Calculated properties

With DFT-r2SCAN, we obtain for Y6Ni16Ge7 [Fm-3m] a calculated bandgap energy of 0.00 eV.

Calculations on the (103) surface of SmRh2Si2 [I4/mmm] with DFT-r2SCAN yield a work function of 4.06 eV.

Calculations on rhombohedral intermetallic Fe3Ga2 [#166] with DFT-r2SCAN yield a volume of 13.7 Å3/atom.

Calculations on trigonal RbTl3V2O7 (rubidium thallium vanadium oxide) [#156] with DFT-r2SCAN yield a crystallographic density D_x of 6.22 g/cm^3, an energy relative to competing phases of 47 meV per atom and a cohesive energy of 4.76 eV atom⁻¹.

With DFT-r2SCAN, we obtain for the (100) surface of LaZr3N4 [Pm-3m] a surface energy per unit area of 0.67 J m-2.

With r²SCAN+rVV10, we obtain for rhombohedral BaGeF6 [#148] a modulus of elasticity in shear of 31 GPa and a modulus of elasticity of 78 GPa.

Calculations on monoclinic Ba2PbTiO6 (barium lead titanium oxide) [#6] with DFT-r2SCAN (remark: no self-trapped carrier was found) yield an E_ST (electron) of 0.00 eV.

Calculations on RbV3O8 [P21/m] with DFT-r2SCAN yield a crystallographic density D_x of 3.66 g/cm^3 and a cohesive energy of 5.65 eV atom⁻¹.

Calculations on orthorhombic CsLi2AlAs2 (cesium lithium aluminum arsenide) [#72] with r²SCAN+rVV10 yield a crystallographic density D_x of 3.88 g/cm^3, an energy relative to competing phases of -13 meV per atom and a cohesive energy of 3.11 eV atom⁻¹.

With r²SCAN+U, scaled to measurement, we obtain for Ca2Pb2Mg2WTeO12 [P1] a Mn²⁺ emission energy (r2SCAN+U) of 2.00 eV.

Calculations on cubic Ta3Ir4Al2Sb3 (tantalum iridium aluminum antimonide) [#215] with r²SCAN+rVV10 yield a calculated E_g (direct) of 0.77 eV.

Calculations on CdZnBe2Te4 [I-4] with the study of doping limits (r²SCAN, against HSE06's band edges) yield a p-type dopability limit above the valence band edge of -0.57 eV, an n-type pinning energy below the CBM of 0.96 eV and a larger of the n-type and p-type doping limits of 0.96 eV.

With DFT-r2SCAN, we obtain for RuSi2 [C2/m] a modulus of elasticity in shear of 129 GPa and a modulus of elasticity of 317 GPa.

Calculations on Ca5YGe3 [Pnma] with DFT-r2SCAN yield a volume of 27.8 Å3/atom.

With DFT-r2SCAN, we obtain for the (100) face of cubic Ca3SnS4 (calcium tin sulfide) [#221] a surface energy per unit area of 0.42 J m-2.

Calculations on orthorhombic Ba2CdHfO5 (barium cadmium hafnium oxide) [#46] with DFT-r2SCAN yield an incompressibility of 107 GPa.

With DFT-r2SCAN, we obtain for monoclinic Li2BiCu4O8 (lithium bismuth copper oxide) [#13] a volume of 11.6 Å3/atom.

Calculations on the (211) orthorhombic intermetallic Mg2Zn surface [#72] with DFT-r2SCAN yield a surface energy per unit area of 0.80 J m-2.

With HSE06 with spin-orbit coupling, we obtain for orthorhombic HgZn4TeSe4 [#44] a ΔE_g (smallest vertical gap minus band gap, HSE06 with SOC) of 0.00 eV and a SOC-induced band gap narrowing (HSE06) of 0.05 eV.

With r²SCAN+rVV10, we obtain for orthorhombic BaCdS2 (barium cadmium sulfide) [#62] a crystallographic density D_x of 4.95 g/cm^3, an energy relative to competing phases of 12 meV per atom and a cohesive energy of 4.06 eV atom⁻¹.

Calculations on the (001) face of tetragonal Sc4HfN5 (scandium hafnium nitride) [#139] with the study of adsorption in HSE06+D4 (starting from r²SCAN's structures) yield a HSE06-D4 E_ad of O of -0.01 eV.

With DFT-r2SCAN, we obtain for the neutral oxygen vacancy in trirutile Al2TeO6 (O-rich growth conditions) a formation energy E_f of 3.49 eV.

With r²SCAN+rVV10, we obtain for bulk Janus 3R-MoSeS a crystallographic density D_x of 5.96 g/cm^3, an energy relative to competing phases of 7 meV per atom and a cohesive energy of 4.77 eV atom⁻¹.

With DFT-r2SCAN, we obtain for LaBiMg6O9 [P-1] a volume of 11.8 Å3/atom.